Simulation summary

DFT-PBE predicts that Cd1 Ge2 Mg1 O6 (#146) has a formation enthalpy of -1.7 eV per atom.

MACE-MPA-0 (machine-learned potential) predicts that MgCdZn2O4 (P3m1) has a formation enthalpy of -1.7 eV per atom.

MACE-MPA-0 (machine-learned potential) predicts that Ba1 Ca2 O9 Sn3 (#123) has a formation enthalpy of -2.3 eV per atom.

DFT-PBEsol gives As1 Mn2 Na2 Sb1 (#99) a formation enthalpy of -0.3 eV per atom.

DFT-r2SCAN predicts that C3 Nb1 W1 Zr1 (#156) (remark: doubtful: it includes the strain energy of another functional's geometry) has a formation enthalpy of -0.6 eV per atom.

PET-MAD-S 1.6 (machine-learned potential) gives Bi1 Cu1 F6 Rb2 (#123) a formation enthalpy of -2.4 eV per atom.

DFT-r2SCAN gives As5 Ga2 In3 (#160) a formation enthalpy of -0.4 eV per atom.

PET-OMat-S (machine-learned potential) gives Cr1 Hf1 N2 (#25) a formation enthalpy of -0.9 eV per atom.